{"formula": "unsupported MgO(100) film (NaCl structure, Fm-3m, 8 cation layers)", "case": "2×2 surface unit cell, area 35 Å², H2O adsorbed on both sides, 4 on each", "xc": "r²SCAN+rVV10", "remark": "not checked against measurements", "energy relative to the bulk rock salt (Fm-3m) phase and free H2O at 0 K [meV per cation]": -70.4}